Simulation summary

Calculations on SrRuTeO6 in P312, No. 149 with mTASK yield a maximum spin magnetic moment on a single atom of 1.621 Bohr magnetons.
Calculations on Fe2PdB2 in P4/mbm, No. 127 with LDA yield a formation enthalpy of -0.2 eV per atom.
Calculations on GeSc4Se7 in P-3m1 with TASK yield a mh* (harmonic average over directions) of 0.798 m_e.
Calculations on MgCd2Sn2Se5 in R-3m (R-3m order with 20% unlike pairs) with r²SCAN yield a density of states N(E) averaged over approximately EF ± 0.4 eV of 0.051 states/eV per atom and a relative energy taking the R3m atomic ordering with 20% unlike-species pairs as zero of 0.077 meV per atom.
Calculations on Fe2CoB2 in P4/mbm, No. 127 with HISS yield a density of states N(E) averaged over approximately EF ± 0.2 eV of 0.188 states/eV per atom, a near-EF spin polarization of -27.43 % and a maximum spin magnetic moment on a single atom of 2.683 Bohr magnetons.
With PET-OMat-S (machine-learned potential), we obtain for LiNbO3-type ZnSnO3 in R3c, No. 161 (uniaxial strain ε = +1.2% along [1-100]) a strain energy of 1.061 meV per atom and a longitudinal stress in uniaxial tension (+) or compression (−) of 2.424 GPa.
Calculations on Mn2FePt2CoAl2 in P-4m2, No. 115 with vdW-DF-cx yield a total magnetic moment per atom of 1.1 μB per atom.
Calculations on Zr6O3N in R32, No. 155 (ordered, space group R32, 0% unlike pairs) with r²SCAN yield a volumetric mass density of 7.019 g/cm3, a mean nearest-neighbour distance of 2.255 angstrom, a lattice parameter a of 5.633 angstrom and a c of 31.48 angstrom.
With PBEsol, we obtain for FeCo2PtN in P4/mmm, No. 123 a lattice parameter a of 3.739 angstrom, a c of 3.820 angstrom, a volumetric mass density of 11.91 g/cm3, a mean nearest-neighbour distance of 2.032 angstrom, a shortest Co nearest-neighbour distance of 1.869 angstrom and a maximum first-shell bond length around cobalt of 1.869 angstrom.
Calculations on MnGe2 in I4/mmm, No. 139 with r²SCAN (remark: doubtful) yield a V/N of 16 Å3/atom.
With EAM (force field), we obtain for Co3NiCu2 in Amm2, No. 38 a bulk modulus K of 162 GPa.
Calculations on CuCN in P6mm with r²SCAN yield a V/N of 16 Å3/atom.